| compound | space group | case | theory | remark | surface formation energy [J m-2] |
|---|---|---|---|---|---|
| Y$_2$Sc$_2$Si$_3$ | P-6m2 | (11-20) facet, 4.7 Å thick film | DFT (PBEsol) | - | 1.1 |
| MgZr$_3$ | Pm-3m | (111) facet, 10.2 Å thick film | PW91 | doubtful: it includes the strain energy of another functional's geometry | 1.4 |